First-principles data

C22H10Br2F4 in P-1 by r2SCAN+rVV10 shifted to the HSE06 gap -> zero-frequency electronic refractive index 1.96, electronic dielectric constant 3.82, index of refraction at 589 nm 2.10, zero-frequency electronic birefringence Δn(0) 0.698, Δn at 589 nm 0.936, optical absorption edge at 1 μm⁻¹ (direct transitions only) 3.19 eV
Ba8Au3Zn in #166 by r2SCAN+rVV10 -> total magnetic moment per atom 0.0 Bohr magnetons per atom
AlHCl4 in #15 by HSE06 -> calculated minimum direct energy gap 6.76 eV, calculated energy gap including spin-orbit interaction 6.75 eV
YNi4Sn in #65 by r2SCAN -> elastic stiffness constant C44 41.9 GPa, elastic stiffness constant C55 95.3 GPa, elastic stiffness constant C66 59.5 GPa
ThCr2Si2-type SrCo2P2 by r2SCAN -> d(log moment)/d(log volume) 0.49, bulk modulus (K) 89.7 GPa
Sc5TeSe4 in Immm by r2SCAN -> interband imaginary permittivity ε″ at 0.5 eV 29, interband imaginary permittivity ε″ at 0.75 eV 9.6, interband imaginary permittivity ε″ at 1 eV 5.7, interband imaginary permittivity ε″ at 1.25 eV 4.4, interband imaginary permittivity ε″ at 1.5 eV 3.7, interband imaginary permittivity ε″ at 2 eV 2.4
BiCu2AlSe4 in #121 by r2SCAN shifted to the HSE06 gap + SOC -> refractive index at 589 nm (E ⊥ c) 2.76, refractive index n_c at 589 nm 3.38
K4MnO4 in #2 by r2SCAN+U shifted to the HSE06 gap -> RI at 589 nm (44° from the c axis) 1.74, n(589 nm) at 14° from the a axis 1.78, refractive index at 589 nm in a direction 31° from the b axis 1.85
Ti4PTe5 in C2/m by r2SCAN -> electronic DOS at the Fermi energy 0.44 per eV per atom
C17H14ClNO2 in #2 by r2SCAN+rVV10 -> calculated band gap 2.8 eV
RaTeSe2 in #6 by r2SCAN+rVV10 -> reflectance trough wavelength 430 nm, reflectivity at the dip wavelength 25 %
Nb2Rh9Ga in #123 by r2SCAN -> formation energy per atom -0.5 eV/atom
C14H12N2O2 in #7 by r2SCAN+rVV10 -> shortest H–O bond length 1.02 Å, shortest C–H bond length 1.08 Å, shortest C–O bond length 1.23 Å, shortest C–N bond length 1.30 Å, minimum C–C interatomic distance 1.38 Å
LiEu4(CN2)3I3 in #194 by r2SCAN -> modulus of rigidity 17.1 GPa, modulus of elasticity 45.8 GPa, Poisson ratio 0.34, density ρ 5.52 g/cm^3, bulk modulus (K) 45.9 GPa, universal anisotropic index 0.42
NdCo2B2 in #139 by r2SCAN -> bulk modulus B 151 GPa
Mn2Ni4Zn3 in #164 by r2SCAN -> modulus of rigidity 58.6 GPa, modulus of elasticity 156 GPa, Poisson ratio 0.33, density ρ 8.29 g/cm^3, bulk modulus (K) 152 GPa, universal anisotropic index 5.9